formula; space group; theory; interband ε2 (0.5 eV); interband ε2 (0.75 eV); interband ε2 (1 eV); interband ε2 (1.25 eV); interband ε2 (1.5 eV); interband ε2 (2 eV)
Sc₄RhIr₃; I4/mmm; DFT (r2SCAN); 102; 87; 55; 38; 23; 11